First-principles data

hexagonal GaN, B substituting for Ga, charge +1, C3v symmetry, local vibrational mode: the 2nd highest of 6, mostly of atoms other than the defect's B; r2SCAN meta-GGA; share of the mode's kinetic energy (on an N 1.54 Å from the defect's B): 0.32; share of the mode's kinetic energy (on an N 1.53 Å from the defect's B, the higher in share of 2 such): 0.31; share of the mode's kinetic energy (on an N 1.53 Å from the defect's B, the lower in share of 2 such): 0.30